DFT results

reaction Ru(C6H6)(chd)* → Ru(cyclo[CH2CHCHCHCHCH])(C6H6)* + H* on Ru(10-15), chd: 1,3-cyclohexadiene by RPBE//rev-vdW-DF2 (remark: an adsorbate's ring lies on the surface, and has nearly left its metal; DFT didn't follow the whole path) => transition-state energy relative to the adsorbed reactant 0.61 eV